Calculated properties

orthorhombic PbPtO3 in Cmcm | DFT-HSE06 | volume: 13.1 Å³ per atom
tetragonal MgSc2Pb2 in P4/mbm | DFT-r2SCAN | volume: 24.5 Å³ per atom